Simulation summary

DFT (r2SCAN) gives Mo (molybdenum) (space group Im-3m, no. 229) (in tension along [110], other stresses relaxed) a strain energy (at 15% tensile strain) of 262.9 meV/atom, a strain energy (at 17.5% tensile strain) of 341.7 meV/atom and a strain energy (at 20% tensile strain) of 427.3 meV/atom.
DFT (r2SCAN) predicts that B interstitial at the perfect 60° dislocation in Si (elemental silicon) (space group Fd-3m, no. 227) (Burgers vector 1/2⟨110⟩, line along ⟨110⟩, glide plane (111), core structure: glide set, with a 5/7 ring and its core atoms paired along the line, one defect per 15.4 Å of line) (remark: this method missed its lab check) has a binding energy to the dislocation (positive if they attract, charge +1) of 1.80 eV, a binding energy to the dislocation (positive if they attract, charge 0) of 2.20 eV and a binding energy to the dislocation (positive if they attract, charge -1) of 2.80 eV.
PBEsol on HSE06 geometries gives the V_O–V_Zn pair in InGaZnO4 (indium gallium zinc oxide) (space group P2/m, no. 10) (Ga and Zn ordered in rows, charge +1, spin 1/2, on the O site with 2 Ga and 2 Zn at a mean 1.99 Å, about C1 symmetry, nucleus: Ga with 4 O at 1.84 to 1.96 Å, 3.84 Å from the atom with the most spin) (remark: the isotropic part lacks core polarization) an isotropic ⁶⁹Ga hyperfine coupling a of -19.9 MHz and an axial ⁶⁹Ga hyperfine coupling b (A∥ = a + 2b) of 0.09 MHz.
PBEsol ΔSCF on r²SCAN+rVV10 geometries predicts that a C atom (in C8H26N4Sn; bonded to 3 H and N; one of 8 alike) of reacted Sn(NMe2)4 (turned into C8H26N4Sn (with H2 from the slab, on O)) on α-quartz SiO2(0001) with 9.7 geminal silanols per nm² (coverage 0.70 per nm²) (remark: not checked against measurements; other products may be lower) has a core-level C 1s binding-energy shift (relative to C bonded to 3 H and N in gaseous Sn(NMe2)4) of 0.57 eV.
ωB97M-V//ωB97X-D3(BJ) gives the gas-phase dissociation AlH(NMe3)⁺ → Al(NMe3)⁺ + H (remark: not checked against measurements) a dissociation energy at 0 K of 1.34 eV.
r²SCAN-D4//ωB97X-D3(BJ) gives the gas-phase dissociation GaMe2(iPr) → GaMe2 + iPr (remark: not checked against measurements) a bond dissociation energy at 0 K of 2.53 eV.
LAK on r²SCAN geometries predicts that an O atom (neighbours Ga at 1.82 Å (which has 4 O), Ga at 1.88 Å (4 O), Ga at 1.98 Å (5 O); 2.35 Å from the defect) at interstitial H (charge 0; as unbonded H; nearest metals Ga at 2.4 Å, Ga at 2.7 Å, Ga at 2.8 Å, Ga at 2.9 Å and Ga at 3.0 Å) in amorphous Ga2O3 (remark: a learned potential made the glass; this form is never the stable one in HSE06) has an isotropic ¹⁷O hyperfine coupling of -44.9 MHz, a principal ¹⁷O hyperfine value (smallest in size) of -34.7 MHz, a principal ¹⁷O hyperfine value (middle in size) of -35.4 MHz and a principal ¹⁷O hyperfine value (largest in size) of -64.6 MHz.
PBEsol ΔSCF on r²SCAN geometries gives the Al_Hf–Al_Hf pair in monoclinic hafnium dioxide (charge -2, atom: Al with 6 O at 1.87 to 2.21 Å, part of the defect) (remark: such values missed their lab check, which had only other elements) a core-level Al 2p binding-energy shift (relative to Al on Hf's site at charge -1) of -0.42 eV.
r²SCAN-D4/SMD//B3LYP-D4 predicts that nucleophilic attack by F⁻(aq) on the SiON model cluster Si(OSiH3)3-NHSiH3 with rupture of the Si–N bond (3 further explicit waters, etchant at 1 mol/L, associative path) (remark: this method missed its lab check) has a Gibbs energy of the reactant complex relative to the separated reactants (25 °C) of 24.0 kJ/mol, a Gibbs energy of the first transition state relative to the separated reactants (Si-O forms and H transfer, 25 °C) of 71.5 kJ/mol, a Gibbs energy of the first intermediate relative to the separated reactants (adduct, 25 °C) of 56.3 kJ/mol, a Gibbs energy of the second transition state relative to the separated reactants (2 H transfers, 25 °C) of 67.2 kJ/mol, a Gibbs energy of the second intermediate relative to the separated reactants (adduct, 25 °C) of 26.2 kJ/mol and a Gibbs energy of the third transition state relative to the separated reactants (Si-F forms, 25 °C) of 62.9 kJ/mol.
RPBE ΔSCF on r²SCAN+rVV10 geometries predicts that an O atom (bonded to H, and to 3 Cu of the surface) of intact adsorbed OH on uncovered (111) face of copper (coverage 1.14 per nm²) has a core-level O 1s binding energy (from the Fermi level, calibrated to one measured line) of 531.17 eV.
optB88-vdW//rev-vdW-DF2 predicts that breakdown of CHC already adsorbed on iridium (211) into CH* and adsorbed C (remark: the same calculation in rev-vdW-DF2 missed its lab check) has an activation barrier from the adsorbed reactant of 1.31 eV.
rev-vdW-DF2//PBE0-D3(BJ) predicts that the gas-phase reaction Al(CH3CH(CH2)CH3)2(acac) → Al(CH3C(O)CHC(CH2)O)(CH3CH(CH2)CH3) + CH3CH(CH3)CH3 (acac: acetylacetonate) (remark: not checked against measurements) has a reaction enthalpy at 298 K of 86.4 kJ/mol.